{"compound": "SrPtAl6", "space_group": "P4/mmm", "system": "Pd substituting for Pt, 1 in 4", "method": "r2SCAN meta-GGA", "near-Fermi-level density of states (DOS, window half-width ≈ 0.4 eV) [states/eV per atom]": 0.271}
{"compound": "Zr3Ni", "space_group": "Cmcm", "system": "Cu substituting for Ni, 1 in 6", "method": "r²SCAN+rVV10", "near-Fermi-level density of states (DOS, window half-width ≈ 0.4 eV) [states/eV per atom]": 1.035}
{"compound": "alpha′-Ag3In", "method": "r²SCAN-L", "remark": "doubtful", "near-Fermi-level density of states (DOS, window half-width ≈ 0.4 eV) [states/eV per atom]": 0.336}
{"compound": "orthorhombic Ti3Nb3Rh4Cu4Al2", "space_group": "Fmm2, No. 42", "method": "mBEEF", "near-Fermi-level density of states (DOS, window half-width ≈ 0.4 eV) [states/eV per atom]": 0.743}
{"compound": "tetragonal LaYSc2Zn2In2", "space_group": "P-4m2, No. 115", "method": "DFT (PBEsol)", "near-Fermi-level density of states (DOS, window half-width ≈ 0.4 eV) [states/eV per atom]": 0.806, "arithmetic mean of the Voigt and Reuss shear moduli [GPa]": 28.12, "E_VRH [GPa]": 73.78, "highest zone-center phonon frequency of the computed cell [1/cm]": 204.4, "Poisson's ratio (Hill)": 0.312, "polycrystalline P-wave velocity [km s⁻¹]": 4.110}
{"compound": "orthorhombic nickel monoboride", "space_group": "Cmcm, No. 63", "system": "C-on-B substitution, 12.5% C", "method": "vdW-DF", "near-Fermi-level density of states (DOS, window half-width ≈ 0.4 eV) [states/eV per atom]": 0.360}
{"compound": "CrAl3", "space_group": "I4/mmm", "system": "W substituting for Cr, 1 in 8", "method": "DFT (PBEsol)", "near-Fermi-level density of states (DOS, window half-width ≈ 0.4 eV) [states/eV per atom]": 0.400, "spin polarization P close to the Fermi level [%]": -0.81, "total spin moment per cell [μ_B]": 0.987, "max. atomic spin moment m_s [μ_B]": 1.909}
{"compound": "WAl12", "space_group": "Im-3", "method": "DFT-LDA", "near-Fermi-level density of states (DOS, window half-width ≈ 0.4 eV) [states/eV per atom]": 0.332}
{"compound": "cubic Ba2MgPtO6", "space_group": "Fm-3m, No. 225", "system": "neutral Ba vacancy, 30-atom cell", "method": "TM", "near-Fermi-level density of states (DOS, window half-width ≈ 0.4 eV) [states/eV per atom]": 0.735}
{"compound": "orthorhombic Ti5Si2Bi", "space_group": "Fmmm, No. 69", "system": "Pb-on-Si substitution, 1 in 8", "method": "HSE12s", "remark": "doubtful: the cell isn't fully relaxed", "near-Fermi-level density of states (DOS, window half-width ≈ 0.4 eV) [states/eV per atom]": 0.693}
{"compound": "orthorhombic PdAu5Cu8", "space_group": "Cmmm, No. 65", "method": "r2SCAN meta-GGA", "near-Fermi-level density of states (DOS, window half-width ≈ 0.4 eV) [states/eV per atom]": 0.278}
{"compound": "TaNbWCo9", "space_group": "C2", "method": "HSE06 hybrid DFT", "near-Fermi-level density of states (DOS, window half-width ≈ 0.4 eV) [states/eV per atom]": 0.482}
{"compound": "cubic La3Te4", "space_group": "I-43d, No. 220", "system": "Se-on-Te substitution, 1 in 16", "method": "AM05", "near-Fermi-level density of states (DOS, window half-width ≈ 0.4 eV) [states/eV per atom]": 0.771}
{"compound": "orthorhombic LaPt3Al2", "space_group": "Cmcm, No. 63", "system": "neutral La-on-Al antisite, 24-atom cell", "method": "HISS", "near-Fermi-level density of states (DOS, window half-width ≈ 0.4 eV) [states/eV per atom]": 0.362}
{"compound": "Rh3Pt5", "space_group": "I4/mmm", "system": "Zn substituting for Pt (next to 8 Pt and 4 Rh), 20% Zn", "method": "WC", "near-Fermi-level density of states (DOS, window half-width ≈ 0.4 eV) [states/eV per atom]": 1.097}
{"compound": "Ti3Ni2Si4", "space_group": "C2/m", "system": "Ag substituting for Ni, 1 in 8", "method": "r2SCAN meta-GGA", "near-Fermi-level density of states (DOS, window half-width ≈ 0.4 eV) [states/eV per atom]": 0.491}
{"compound": "Cu5In", "space_group": "Cmmm", "system": "Ni substituting for Cu (site 1 of 3), 1 in 30", "method": "DFT (PBEsol)", "near-Fermi-level density of states (DOS, window half-width ≈ 0.4 eV) [states/eV per atom]": 0.324}
{"compound": "tetragonal Ba2CuGa7", "space_group": "P4mm, No. 99", "system": "neutral interstitial Ba, 30-atom cell", "method": "WC", "near-Fermi-level density of states (DOS, window half-width ≈ 0.4 eV) [states/eV per atom]": 0.337}
{"compound": "Hf2ZrTiSe8", "space_group": "C2/m", "method": "DFT-LDA", "near-Fermi-level density of states (DOS, window half-width ≈ 0.4 eV) [states/eV per atom]": 0.188}
{"compound": "tetragonal HfTe", "space_group": "P4/nmm, No. 129", "method": "r²SCAN+rVV10", "near-Fermi-level density of states (DOS, window half-width ≈ 0.4 eV) [states/eV per atom]": 0.595, "arithmetic mean of the Voigt and Reuss shear moduli [GPa]": 37.24, "E_VRH [GPa]": 90.98, "single-crystal elastic constant C11 [GPa]": 158.6, "single-crystal elastic constant C12 [GPa]": 88.61, "single-crystal elastic constant C13 [GPa]": 24.09}
{"compound": "tetragonal Au2In3Sb", "space_group": "P-4m2, No. 115", "system": "Pb-on-In substitution (site 3 of 3), 16.7% Pb", "method": "SCAN+rVV10", "near-Fermi-level density of states (DOS, window half-width ≈ 0.4 eV) [states/eV per atom]": 0.332}
{"compound": "2H-TaSe2", "space_group": "P63/mmc", "system": "Sn substituting for Se, 1 in 16", "method": "HSE06+D3(BJ)", "remark": "doubtful: the cells may differ in a second way, such as a distortion that only some of them made, so their differences needn't come from the stated change", "near-Fermi-level density of states (DOS, window half-width ≈ 0.4 eV) [states/eV per atom]": 0.376}
{"compound": "orthorhombic V2NbMoTe8", "space_group": "Pmm2, No. 25", "method": "r²SCAN+rVV10", "near-Fermi-level density of states (DOS, window half-width ≈ 0.4 eV) [states/eV per atom]": 0.411, "spin polarization P close to the Fermi level [%]": 10.32, "max. atomic spin moment m_s [μ_B]": 1.310}
{"compound": "tetragonal Hf3Si2", "space_group": "P4/mbm, No. 127", "method": "HSE06 hybrid DFT", "near-Fermi-level density of states (DOS, window half-width ≈ 0.4 eV) [states/eV per atom]": 0.508}